First-principles data

Formula, Space group, Case, Method, Result, observed
Ta5O11Cl2, Amm2, -, r2SCAN+D4, exfoliation energy (E_exf) 8.6 meV/Å²; exfoliation energy without dispersion correction 2.6 meV/Å², -
InBH4 (210) surface, F-43m, -, r2SCAN+rVV10, electron affinity χ from a semilocal functional 2.38 eV; semi-local DFT ionization potential (IP) 5.58 eV, -
Sc2ZnGeS6, P2_1/c, -, DFT (r2SCAN), net magnetization 0.0 μ_B/atom, -
GaZrCl, P4/nmm, -, DFT (r2SCAN), modulus of elasticity in shear 29 GPa; Young's modulus 70 GPa, -
ordered Mg0.5Cd0.5Te, R-3m, -, r2SCAN+rVV10, ΔE_f -0.7 eV per atom, -
SrSiAs2, I-42d, -, HSE06+D3, ΔE_f -0.7 eV per atom, -
Cu3Si2, R-3m, -, DFT (r2SCAN), cell volume per atom 12 Å³ per atom, -
AlNiLa3O7, P6_3, -, r2SCAN+U, modulus of elasticity in shear 56 GPa; Young's modulus 144 GPa, -
RbHfAsSe, P21/m, -, hybrid DFT (HSE06), theoretical E_gap 0.9 eV, -
W2V2O11 (0001) surface, R-3m, -, r2SCAN+rVV10, semi-local DFT ionization potential (IP) 9.09 eV; electron affinity χ from a semilocal functional 7.30 eV, -
CuSi2O5, C2/m, -, r2SCAN+U+rVV10, cell volume per atom 14 Å³ per atom, -
V2Gd2O2Se3, P3m1, -, DFT (r2SCAN), theoretical E_gap 1.3 eV, -
Mn2Ni3Sb4, P42/m, -, DFT (r2SCAN), theoretical E_gap 0.0 eV, -
Hg3Te2Se, C2, interstitial Ag atom, r2SCAN+rVV10, ΔV on adding one Ag atom 7.8 Å3; M_tot(host cell + one Ag atom) − M_tot(host cell) 0.00 μ_B, -
GaPO4 (gallium(III) phosphate), P2/c, -, hybrid DFT (HSE06), ΔE_f -2.2 eV per atom, "GaPO4 (trigonal, P3121): formation enthalpy -1413 kJ/mol"
Na2Si2Se5, Cmcm, -, "the study of doping limits (r2SCAN+rVV10, against HSE06's band edges)", "n-type pinning energy below the CBM 1.45 eV; p-type doping limit above the VBM 0.89 eV; higher of the two doping limits, each measured into the gap from its band edge 1.45 eV", -